r²SCAN+rVV10 predicts that Pd2 cluster on Ta(110) (lowest form found, unreacted with the surface) (remark: this method missed its lab check; this method wrongly makes the bulk metal magnetic) has an energy per atom relative to the bulk metal of -1.03 eV.
PBEsol ΔSCF on r²SCAN+rVV10 geometries gives a Xe atom (bonded to Hf of the surface) of reacted XeF2 (split into Xe (on Hf) and 2 × F (on Hf)) on hydroxylated m-HfO2(-111) with terminal and bridging OH coverages of 2.3 and 2.3 nm⁻² (coverage 0.76 per nm²) (remark: its lab check passed, but had no case like this; other products may be lower) a core-level Xe 3d5/2 binding energy (from the vacuum level of the adsorbate-free surface, calibrated to one measured line) of 675.62 eV.